Simulation summary

Within DFT (PBEsol), the (110) facet of Ba2LaRhO6 (space group Fm-3m) (6.0 Å film) is found to have a largest spin moment on one atom of 0.818 μB.
HfMnO4 (space group P2/c) was studied in DFT (r2SCAN) (remark: not the ground state), where its largest spin moment on one atom equals 2.574 μB.